Computed values

Zr₂Mo₂CrC₅ (space group R3m), -2% uniaxial deformation along [0001] by HSE06 → calculated energy gap 0.0 eV